SnGeSi4N8 in I-4
functional: DFT-PBEsol
bulk elastic modulus: 222 GPa

CuV2Se4 in C2/m
functional: MACE-MPA-0 (machine-learned potential)
bulk elastic modulus: 42 GPa

Co2Sn3Pb in Pn-3m
functional: DFT (r2SCAN)
bulk elastic modulus: 99 GPa

Ti6PdSn in P3
functional: PET-OMat-S (machine-learned potential)
bulk elastic modulus: 121 GPa

MnGeI4 in C2/m
functional: DFT (LDA)
bulk elastic modulus: 21 GPa

MgAgAlSe3 in Cm
functional: DFT-PBEsol
bulk elastic modulus: 55 GPa

Sc2SbS in R-3m, lattice parameters set to Sc2BiS values
functional: SevenNet-l3i5 (machine-learned potential)
bulk elastic modulus: 80 GPa

cubic perovskite BaMoO3 in Pm-3m
functional: SevenNet-l3i5 (machine-learned potential)
bulk elastic modulus: 147 GPa

Be3CdHg3S7 in R3m
functional: PET-OMAD-S (machine-learned potential)
bulk elastic modulus: 66 GPa

silicon in Pm-3m
functional: PET-OMAD-S (machine-learned potential)
bulk elastic modulus: 99 GPa
lab value: Si (diamond, Fd-3m): bulk modulus = 98.8 GPa

TiFe2Sn in P4/mmm
functional: rVV10
bulk elastic modulus: 179 GPa

WMo2TiSe8 in P3m1
functional: r2SCAN+D3(BJ)
bulk elastic modulus: 50 GPa

BaPtBiO6 in P312
functional: SevenNet-0 (machine-learned potential)
bulk elastic modulus: 81 GPa

calcium titanium sulfide in Pm-3m
functional: DFT-PBEsol
bulk elastic modulus: 83 GPa

TiCo5 in F-43m
functional: DFT-PBEsol
remark: doubtful
bulk elastic modulus: 210 GPa

Ni5Cu in P-6m2
functional: SevenNet-0 (machine-learned potential)
bulk elastic modulus: 190 GPa

RbCaSbBr6 in P-31m
functional: PET-OMat-S (machine-learned potential)
bulk elastic modulus: 12 GPa

CaMn2O3 in Cmmm
functional: DFT-PBEsol
bulk elastic modulus: 113 GPa

TaWNb2Si4As4 in I4mm, lattice parameters set to TaWNb2Si4P4 values
functional: DFT (r2SCAN)
bulk elastic modulus: 226 GPa

TiWMoSe6 in P3m1
functional: rVV10
bulk elastic modulus: 47 GPa

Ta2NbMo3 in R-3m, lattice parameters set to Hf2NbMo3 values
functional: DFT (r2SCAN)
bulk elastic modulus: 182 GPa

TiNiFe2Ir2Al2 in P-4m2
functional: SevenNet-l3i5 (machine-learned potential)
remark: not the ground state
bulk elastic modulus: 229 GPa

CsNa2NbO4 in I-42m
functional: DFT-PBEsol
bulk elastic modulus: 41 GPa

Cd5ZnS5Te in P3m1
functional: DFT (r2SCAN)
bulk elastic modulus: 58 GPa

Sc3AlO in Pm-3m
functional: DFT-PBEsol
bulk elastic modulus: 110 GPa

CaAgTeF in P4/nmm
functional: DFT-PBEsol
bulk elastic modulus: 60 GPa

CoPd4In in Cmmm
functional: PET-OMat-S (machine-learned potential)
bulk elastic modulus: 141 GPa

Ca2AgHgAs2 in P-6m2
functional: MACE-MPA-0 (machine-learned potential)
bulk elastic modulus: 40 GPa

HfMnCoSn in F-43m
functional: PET-OMat-S (machine-learned potential)
bulk elastic modulus: 168 GPa

Nb3ZrSi2Sn2 in P-6m2
functional: PET-OMat-S (machine-learned potential)
bulk elastic modulus: 121 GPa

Lu3PbC in Pm-3m, lattice parameters set to Lu3SnC values
functional: PET-OMat-S (machine-learned potential)
bulk elastic modulus: 92 GPa

Nb3AlN in Cmcm
functional: PET-MAD-S 1.6 (machine-learned potential)
bulk elastic modulus: 186 GPa